First-principles data

Crystal	Space group	Theory	net magnetization [μ_B/atom]
monoclinic Al1 Li3 Mg1 Se2 Te2	P21/c	r2SCAN+rVV10	0.00